| compound | space group | case | theory | e²qQ/h for ⁶⁹Ga [MHz] | η_Q | Voronoi spin population of the atom [electrons] | integrated s spin density inside the atomic PAW sphere [electrons] | p-projected spin magnetization within the atom's PAW sphere [electrons] | d contribution to the site's PAW-sphere spin magnetisation [electrons] |
|---|---|---|---|---|---|---|---|---|---|
| wurtzite GaN | P63mc | Cd on Ga's site next to Zn on Ga's site, charge -1, spin 1/2, about C1 symmetry, nucleus: Ga with 4 N at 1.92 to 1.96 Å, 3.54 Å from the atom with the most spin | HSE06 | -9.36 | 0.11 | -0.003 | -0.001 | -0.002 | 0.001 |